First-principles data

HfGe2Si3N8 (space group Cm); PET-MAD-S 1.6 (machine-learned potential); bulk elastic modulus: 253 GPa
PbSiGe2 (space group R3m); GGA-PBE; bulk elastic modulus: 47 GPa